Computed values

Calculations on the reaction BH3(g) → BH2* + H* (dissociative adsorption) at the two atoms of one dimer (bare Si and bare Si) on clean strained Si(001)-(2×1), ε∥ = −1.5% (surface supercell of 2.29 nm²) with r²SCAN+rVV10 yield a ZPE(TS) − ZPE(adsorbed state) of -0.05 eV, a ZPE contribution to the saddle-point energy relative to the separated reactants of 0.06 eV, a zero-point energy correction to the adsorption energy before reaction of 0.11 eV and a ZPE correction to the reaction energy, separated reactants → product of 0.07 eV.